We ran r2SCAN+D3(BJ) on GaOCl [P21/m] (remark: without LO-TO splitting) and found that its top zone-centre optical mode is 708 1/cm. When La2RuCu3 [R-3m] is calculated with PBEsol, the softest optical mode frequency at q = 0 (negative if unstable) is 87.49 1/cm, the 300 K lattice-scattering resistivity in the basal plane is 76.40 uOhm cm, the e-ph resistivity at 300 K (I ∥ c) is 104.4 uOhm cm, the electron-phonon coupling strength λ is 1.300 and the electron mean free path (EMFP) at 300 K is 2.227 nm. We ran PBEsol on HgCd3S4 [R3m] (on the lattice of HgZn3S4) (remark: doubtful) and found that its relative permittivity εr (electronic contribution, averaged over directions) is 7.354 and its polarization-averaged long-wavelength refractive index is 2.712. When TiAuAl [F-43m] is calculated with PBEsol (remark: without LO-TO splitting), the top zone-centre optical mode is 279 1/cm. We ran PET-OMat-S (machine-learned potential) on Mn2CoB2 [Cmmm] (remark: without LO-TO splitting) and found that its top zone-centre optical mode is 821 1/cm. We ran vdW-DF3-opt2 on Cs2AgRhCl6 [P-3m1] and found that its softest optical mode frequency at q = 0 (negative if unstable) is 41.03 1/cm. When HgZn3Se4 [P-43m] is calculated with r2SCAN, the mass density is 6.090 g/cc, the mean NN distance is 2.489 angstrom, the unit cell dimension a is 5.792 angstrom and the mean distance d_avg of the 4 nearest atoms from the Se site is 2.510 angstrom. When Ta2MoIr [P4/mmm] is calculated with r2SCAN+rVV10, the density of states within about 0.2 eV of the Fermi energy is 0.577 states/eV per atom and the ⟨vF⟩ is 4.985 10⁵ m/s. When LiSnAs [P3m1] is calculated with HSE06, the calculated direct gap Eg,dir is 1.347 eV. We ran PBEsol on SrLuAgSe3 [Cmcm] and found that its mass density is 6.976 g/cc, its mean NN distance is 2.704 angstrom, its unit cell dimension a is 4.090 angstrom, its b is 13.57 angstrom, its c lattice constant is 10.42 angstrom and its mean distance d_avg of the 6 nearest atoms from the Lu site is 2.854 angstrom. When α-B [R-3m] (-1.2% biaxial strain in the (0001) plane) is calculated with r2SCAN, the unit cell dimension a is 4.840 angstrom, the c lattice constant is 12.53 angstrom, the mass density is 2.542 g/cc, the mean NN distance is 1.712 angstrom, the shortest bond length from B to its first coordination sphere is 1.663 angstrom and the maximum first-shell B–neighbour separation r_max is 1.977 angstrom. When unstrained B (α, R-3m) is measured, the density is 2.46 g/cm³ (298 K). When unstrained B (α-rhombohedral, R-3m) is measured, a = 4.908, c = 12.567 Å (hexagonal axes). When HfZr3Cu2 [P4mm] is calculated with PET-OMat-S (machine-learned potential), the modulus of rigidity (Hill average) is 44.59 GPa, the Hill-averaged Young's modulus is 117.1 GPa, the elastic constant C11 is 163.4 GPa, the elastic constant C12 is 63.66 GPa, the elastic constant C13 is 84.63 GPa and the elastic constant C33 is 146.0 GPa. When NaCl-type HfC is calculated with SCAN, the average volume per atom is 12.3 Å³ per atom. When Ag2CdGeSe2Te2 [Fmm2] is calculated with PET-MAD-S 1.6 (machine-learned potential), the K0 is 46 GPa. We ran r2SCAN on InGaSSe2 [R3m] (remark: doubtful) and found that its relative permittivity εr (electronic contribution, averaged over directions) is 6.683 and its polarization-averaged long-wavelength refractive index is 2.585. When Ti3Mo3AgAl [R3] is calculated with PBEsol, the calculated band gap is 0.00 eV.